{"formula": "K2HgSiO4", "sg": "I-4, tetragonal", "case": "(301) face", "xc": "DFT-r2SCAN", "γ_surf [J/m²]": 0.53}